First-principles data

DFT-r2SCAN run on La2C2N4BrCl (Pm), (1,1) superlattice finished: average distance d_avg from Cl to the 16 nearest atoms = 3.316 Å, average distance d_avg from Br to the 16 nearest atoms = 3.316 Å